Computed values

The (101) surface of TiTa2Ru3 [P4/mmm] (5.8 Å film) was studied in PBEsol, where its DOS within ~0.2 eV of EF equals 0.682 states/eV per atom.

AlYO₃ [R3̄c] was studied in revPBE, where its formation enthalpy equals -3.1 eV/atom. In the lab, AlYO3 (perovskite, Pnma) shows a formation enthalpy of -1813.4 kJ/mol (298 K).